crystal  space group  case  method  remark  result
Ca2BiSbO6  C2/m  -  SevenNet-l3i5 (machine-learned potential)  -  formation energy -2.0 eV per atom
PbSiGe2  Pmm2  -  r2SCAN  -  density 6.039 g/cm³; mean distance to the nearest neighbour 2.515 Å; lattice constant a 4.170 Å; lattice constant b 4.174 Å; lattice constant c 12.02 Å; mean distance from the Pb site to its 4 nearest neighbours 2.667 Å
Ge2S3H2  R-3  -  r2SCAN+D3(BJ)  doubtful: two programs disagree under rev-vdW-DF2  hole mass (harmonic mean over directions) 6.759 m_e
Zn4Sn3SiP8  C2  +1.2% biaxial strain in the (001) plane  PET-MAD-S 1.6 (machine-learned potential)  -  volume 22 Å³ per atom
lead zirconium oxide (PbZrO3)  Amm2  uniaxial strain ε = -1.5% along [001]  DD-r2SCANH  -  computed smallest direct gap 4.514 eV
scandium indium aluminum nitride (Sc2In2Al3N7)  Cm  uniaxial strain ε = -2.4% along [010]  DD-RSH-CAM  -  computed smallest direct gap 3.916 eV
Cs4RbAuO2Se  P4/mmm  -  SevenNet-0 (machine-learned potential)  -  volume 38 Å³ per atom
LaYSiN2O2  P3m1  -  HSE06  -  formation energy -2.0 eV per atom